[AM05] Ru5Co3 (Im-3m): DOS near EF (about ±0.2 eV) = 1.863 states/eV per atom, near-EF spin polarization = -34.11 %, maximum spin magnetic moment on a single atom = 1.140 Bohr magnetons
[PET-MAD-S 1.6 (machine-learned potential)] ordered Ta0.5Nb1.5AsN (Cm, monoclinic): lowest zone-center optical phonon frequency (negative if imaginary) = 135.4 cm⁻¹
[DFT-PBEsol] Tl8Al (I4/mmm, tetragonal): bulk modulus K = 38 GPa
[DFT-PBEsol] Pd2CuSn (P4/mmm, tetragonal), pressure: 2 GPa: cell volume per atom = 15 Å³ per atom
[rVV10] C5H5NTe3 (P-1, triclinic) (remark: doubtful: the gap is so narrow that the bands may be inverted): CBM effective mass = 1.08 m0
[DFT-PBEsol] CsHgSbCl6 (P312, trigonal): Hill-averaged shear modulus GH = 3.29 GPa, Hill Young's modulus EH = 9.14 GPa, C11 = 22.38 GPa, C12 = 17.46 GPa, C13 = 10.58 GPa
[rSCAN] AgNiIn2 (P3m1, trigonal): theoretical Eg = 0.0 eV
[DFT-PBEsol] scheelite-type calcium molybdate (I4_1/a, tetragonal), +4.5% shear deformation between [110] and [001]: total energy per atom referenced to zero strain = 2.671 meV per atom, tangential stress = 1.476 GPa
[TM] CeTeF (P6_3/mmc, hexagonal) (remark: doubtful: it includes the strain energy of another functional's geometry): E_form = -2.7 eV per atom
[DFT-PBEsol] WRu2Al8 (C2/m): cell volume per atom = 14 Å³ per atom
[DFT-PBEsol] lead(IV) sulfide (PbS2) (P4/nmm, tetragonal): lowest zone-center optical phonon frequency (negative if imaginary) = 17.41 cm⁻¹
[WC] NiAg6Al (P4/mmm, tetragonal): theoretical Eg = 0.0 eV